DFT results

| Crystal | Space group | Case | Theory | Remark | Result |
|---|---|---|---|---|---|
| Sr2Cu6P5 | No. 139 | - | PBEsol | - | enthalpy of formation -0.51 eV per atom |
| Bi16Zr7SnO40 | No. 8 | - | r2SCANh | - | enthalpy of formation -2.04 eV per atom |
| Sc4FeAl3 | No. 229 | - | r²SCAN | - | total magnetic moment per atom 0.07 μ_B/atom |
| TlI7 | No. 2 | - | r2SCAN+rVV10 | - | density 5.33 g/cc; cohesion energy 1.74 eV per atom |
| C4H2O3 | No. 19 | - | r2SCAN+rVV10 | - | density 1.67 g/cc; signed distance to the hull of all other phases (positive above) 284 meV per atom; cohesion energy 5.43 eV per atom |
| Ba3Au4Ge4 | No. 71 | - | r²SCAN | - | bulk modulus K 61 GPa |
| KSnSb | No. 186 | - | r2SCAN+rVV10 | - | bulk modulus K 26 GPa |
| Ga3Rh(NO2)4(NO3)16 | No. 1 | (11-1) slab | r2SCAN+rVV10 | perhaps lowered by a distortion | specific surface energy 0.23 J/m² |